Simulation summary

* InLaMgSr, (110)-oriented film, about 14 Å thick, with Hg for the outermost In: HSE06 computed band gap 0.00 eV
* FeNb2Te6 in C2/m: HSE06 computed band gap 0.00 eV
* (110) ZrSi2-type hafnium digermanide surface, 11.0 Å film: PBEsol computed band gap 0.00 eV [measured: bulk HfGe2 (Cmcm): band gap 0 eV (a metal, no gap)]
* (110) Au3Bi2Sn2 surface in C2/m, 12.1 Å film: HSE06 computed band gap 0.00 eV
* Fe4Pd3Pt2 in C2/m: HSE06 computed band gap 0.00 eV
* Ge2STe in Pmc21, nanosheet, 2 layers: HSE06 computed band gap 1.22 eV
* (11-20) Ag2PdSn surface in P-6m2, 9.0 Å film: r2SCAN computed band gap 0.00 eV
* (100) CaNNiP surface in P4/nmm, 10.9 Å film: LDA computed band gap 0.00 eV